DFT results

crystal & space group & system & functional & result \\
\hline
VW$_4$Ge$_2$Si & I4/mcm & (101) surface plane & GGA-PBEsol & surface energy 2.32 J/m² \\
Cu$_2$CdGeSe$_2$S$_2$ & C2 & - & r2SCAN+rVV10 & net magnetic moment 0.00 μB per atom \\
O1-NiO$_2$ & P-3m1 & - & r2SCAN+U & shear modulus 43 GPa; Young's modulus 106 GPa \\
PbSnF8 & C2/m & - & r2SCAN+rVV10 & net magnetic moment 0.00 μB per atom \\
La$_3$Ni$_6$Zn$_5$ & Immm & - & r²SCAN & density 7.71 g/cm³; energy above competing phases 36 meV/atom; cohesive energy 3.70 eV/atom; states at Fermi level 0.60 per eV per atom \\
Sc$_8$InSe$_6$S$_6$ & Pm & - & r²SCAN & net magnetic moment 0.00 μB per atom \\
Cs$_7$KZr$_4$Ti$_6$Ge$_6$O$_{35}$Te & P1 & - & r²SCAN & volume 17.6 Å³ per atom \\
PrClF2 & R-3m & - & r2SCAN+rVV10 & volume 18.1 Å³ per atom \\